compound; symmetry; system; functional; remark; result
InGaZnO4; P2/m; Zn on In's site, Ga and Zn ordered in rows, charge +1, spin 1, on the In site with 6 O at a mean 2.19 Å, about Cs symmetry, nucleus: O with 2 Zn at 2.04 to 2.05 Å and 2 In at 2.16 to 2.22 Å, 2.61 Å from the atom with the most spin, mean of 2 alike; hybrid DFT (HSE06); -; "principal component of A(¹⁷O) with the smallest absolute value 11.5 MHz; intermediate-magnitude principal value of the ¹⁷O hyperfine tensor 13.2 MHz; principal component of A(¹⁷O) with the largest absolute value -62.0 MHz; core-polarisation term of the isotropic ¹⁷O HFCC 22.4 MHz"
t-HfO2:Mg (P42/nmc) with 3.12% Mg on the cation sublattice and 1.56% charge-compensating V_O on the O sublattice; -; on a (001) polar-phase template at -1% epitaxial strain, in its own energetically favored orientation, one Hf31MgO63 quasirandom configuration; HSE06 on r²SCAN+rVV10 geometries; "not checked against measurements; the tetragonal cell is distorted, and is tetragonal only on average"; calculated bandgap energy (counting any defect levels) 6.00 eV
beta-Ga2O3; C2/m; N on O's site next to interstitial Li, in its lowest form at each charge; DFT (r2SCAN); not checked against measurements; "relaxation volume in charge state 0 9.3 Å3; biaxial strain coefficient of the formation energy, (001) plane, tensile strain positive, charge state q = 0 -210 meV/%; dE_f/dε (uniaxial stress ∥ [100], tensile ε > 0, q = 0) -125 meV/%"
dissociation of adsorbed MoHOF3 into adsorbed MoOF3 and H on Mo(110); -; -; optB88-vdW//rev-vdW-DF2; this method puts whole depositions too far uphill; ΔrE for separately adsorbed species -0.67 eV